Simulation summary

SnTa2 (No. 139) / r2SCAN / resistivity × MFP, worst axis: 18.4 ×10⁻¹⁶ Ω m²
BaLa2GeN4 (Cmcm) / HSE06 / computed minimum direct band gap: 1.61 eV / computed energy gap including spin-orbit interaction: 1.38 eV
Mg3Rb2GeP4 (No. 21) / r²SCAN+rVV10 / mean atomic volume: 25 Å³ per atom
C15H14N2O (No. 2) / r²SCAN+rVV10 shifted to the HSE06 gap / index of refraction at 589 nm for light polarized 27° from the c-axis: 1.66 / RI at 589 nm (vibration direction 27° from b): 1.85 / index of refraction at 28° to the a-axis for a wavelength of 589 nm: 1.92
PtY2Ge6 (No. 38) / r2SCAN / distance between the nearest platinum and germanium atoms: 2.41 Å / nearest-neighbour Ge–Ge distance: 2.47 Å / distance between the nearest yttrium and germanium atoms: 3.01 Å
YCN2F (No. 11) / r2SCAN / mh* along a: 0.46 m_e / m*h,b: 0.91 m_e
Bi2CaO4 (No. 43) / r2SCAN / shear modulus of elasticity: 28.2 GPa / Young's modulus (Y): 76.0 GPa / Poisson's ratio: 0.35 / density: 7.49 g/cm3 / inverse volume compressibility: 82.0 GPa / universal anisotropy: 1.4
Sc5Pt9Ge7 (P-6) / r2SCAN / free-carrier plasma frequency: 1.24 eV / rms Fermi velocity ⟨v_F²⟩^(1/2): 2.35 ×10⁵ m/s / figure of merit ρ0λ: 79.0 ×10⁻¹⁶ Ω m² / lowest plasma frequency ωp: 1.03 eV / largest principal plasma frequency: 1.59 eV / resistivity × MFP along the best axis: 49.9 ×10⁻¹⁶ Ω m²